[GGA-PBEsol] Hf2Mo in Cmcm, on the lattice of Ta2Mo: lowest zone-center optical phonon frequency (negative if imaginary) = 78.73 cm^-1
[AM05] NbPd4 in I4/m, (001)-plane biaxial strain: -1%: computed band gap Eg = 0.0 eV
[GGA-PBEsol] Ba2SrTe3 in P-3m1: atomic volume = 40 Å3/atom
[r²SCAN] Ta3AlC2 MAX phase, +1% [0001] uniaxial strain: ⟨ε⊥⟩ = -0.221 %
[HISS+SOC] LaGaSe2 in P21, under an applied pressure of 4 GPa: computed band gap Eg = 1.2 eV
[PET-OMAD-S (machine-learned potential)] Cd2MgS2Te in Imm2 (remark: without LO-TO splitting): highest optical phonon frequency at Γ = 321 cm^-1
[r²SCAN] Hf2ZrS2Te4 in C2/m: computed band gap Eg = 0.0 eV
[MACE-MPA-0 (machine-learned potential)] Sc6Ni2RuIr3 in C2/m: formation energy = -0.8 eV per atom